* Fe₂MnNi₉ in P4/mmm, +1.5% equibiaxial strain in (110): DFT-PBEsol mean density of states in a window of roughly ±0.4 eV centred on EF 0.814 states/eV per atom, electron spin polarization in an energy window around EF -37.31 %, maximum local spin moment 3.151 μ_B, energy difference ΔE with respect to the unstrained lattice 5.975 meV atom⁻¹, ⟨σ∥⟩ (tension positive) 6.265 GPa
* BaO₆SnSrZr in P4/nmm: SevenNet-0+D3(BJ) (machine-learned potential) formation energy from the elements -2.87 eV atom⁻¹
* ordered MoVS₂.₅Se₁.₅ in P3m1: PBE+D3(BJ) magnetic moment 0.14 μB per atom
* CuRuRhNiAl4 in Pmm2, +2.25% shear strain between [100] and [010]: DFT-r2SCAN mean density of states in a window of roughly ±0.2 eV centred on EF 0.430 states/eV per atom, energy difference ΔE with respect to the unstrained lattice 2.666 meV atom⁻¹, tangential stress 2.942 GPa
* N₂NbRu in P6̄: DFT (LDA) mean density of states in a window of roughly ±0.4 eV centred on EF 0.639 states/eV per atom
* ordered Cd₀.₂₅Hg₀.₂₅Zn₀.₅S in P3m1, at 8 GPa: DFT-PBE CBM effective mass 0.13 m0
* rutile ZnF2 in P42/mnm, +0.8% biaxial strain in the (001) plane: PET-OMAD-S (machine-learned potential) softest optical mode frequency at q = 0 (negative if unstable) -53.72 cm⁻¹
* SbBr₃ (antimony tribromide) in R3̄: PBE+D3(BJ) mass density 4.454 g/cm^3, mean nearest-neighbour distance 2.757 Å, unit-cell edge length a 7.007 Å, lattice parameter c 19.02 Å, average Br-site bond length (2 nearest neighbors) 2.832 Å; vs lab value: SbBr3 (phase not stated): density = 4.3 g/cm³ (298 K)